With r2SCAN+SOC, we obtain for CaGa<sub>2</sub>PdSi (space group C2, monoclinic) a volume of 18.2 Å³ per atom.

With r2SCAN meta-GGA, we obtain for In<sub>4</sub>La<sub>2</sub>LiPt (space group Pm, monoclinic) a volume of 24.2 Å³ per atom.

With LDA (VWN), we obtain for a 2D form of I<sub>6</sub>Na<sub>2</sub>Pt (space group R-3, rhombohedral) (2L) a calculated band gap of 1.25 eV.

Calculations on Nb substituting for Li in ferroelectric LiTaO3 (space group R3c) (1 in 8) with HSE06 hybrid DFT (remark: doubtful: it includes the strain energy of another functional's geometry) yield a substitution energy of 3.40 eV.

Calculations on CeCuOS (space group P4/nmm, tetragonal) with optB86b-vdW yield a density of states within about 0.2 eV of the Fermi level of 1.454 states/eV per atom, a spin polarisation near the Fermi level of 95.76 % and a largest spin moment on one atom of 0.873 μB.

Calculations on the (10-10) facet of Ga<sub>3</sub>Ni<sub>2</sub>RhZr<sub>3</sub> (space group P-62m, hexagonal) (film 17.9 angstroms in thickness) with HSE06 hybrid DFT yield a density of states within about 0.2 eV of the Fermi level of 0.449 states/eV per atom.

Calculations on a sheet of NbTe2 (space group P-6m2) (1 layer) with HSEsol yield a density of states within about 0.2 eV of the Fermi level of 0.801 states/eV per atom.

With EAM (force field), we obtain for Ag<sub>8</sub>Al<sub>3</sub> (space group C2/m, monoclinic) a volume of 16.8 Å³ per atom.

With r2SCAN+rVV10, we obtain for a neutral Mn vacancy in MnTiF6 (space group Fm-3m) (32-atom cell, from the pure elements) a formation energy of 7.04 eV.

With r2SCAN+D3(BJ)-ATM, we obtain for Hf<sub>Ta</sub> in N<sub>3</sub>TaZr (space group Pnma, orthorhombic) (1/8 substitution) a calculated gap between filled and empty levels of 0.000 eV.

Calculations on the (1 1 0) facet of AlCuIrTi (space group F-43m, cubic) (film 10.7 angstroms in thickness) with HISS+SOC yield a work function of 4.37 eV.

Calculations on a neutral O vacancy (site 4 of 4) in SnGe3O8 (space group P2/m) (48-atom cell, from the pure elements) with DFT (PBEsol) yield a formation energy of 4.63 eV.

Calculations on the (1 0 0) facet of Ge<sub>6</sub>MoVW (space group Fmm2, orthorhombic) (film 9.3 angstroms in thickness) with r2SCAN meta-GGA yield a surface energy of 1.69 J/m².

Calculations on the (1 0 0) facet of Cs<sub>2</sub>MnO<sub>4</sub>Rb (space group Imm2, orthorhombic) (film 6.3 angstroms in thickness) with HSE06 hybrid DFT yield a largest spin moment on one atom of 1.632 μB.

Calculations on neutral In<sub>Ir</sub> in InIrMg<sub>2</sub>O<sub>6</sub> (space group R3, rhombohedral) (40 atoms per supercell, pure elements as reference) with SevenNet-0+D3(BJ) (machine-learned potential) (remark: not the ground state) yield a formation energy of -1.61 eV.

Calculations on ordered Sr<sub>0.5</sub>Ca<sub>0.5</sub>CrO<sub>4</sub> (space group C2/m, monoclinic) with HSE06 hybrid DFT yield a formation energy of -2.17 eV per atom.